Calculated properties

r2SCAN run on In₃ZrHf₂Mg₆ (space group C2/m, no. 12) finished: average distance between Hf and its 12 nearest neighbours = 3.103 Å, average distance between Zr and its 12 nearest neighbours = 3.108 Å
r2SCAN run on HfVB4 (space group Pmmm), 1 + 1 superlattice finished: average distance between Hf and its 12 nearest neighbours = 2.433 Å
PBEsol run on ordered Hf₀.₅Zr₀.₅Pb₂ (space group P-1, no. 2) finished: average distance between Hf and its 12 nearest neighbours = 3.295 Å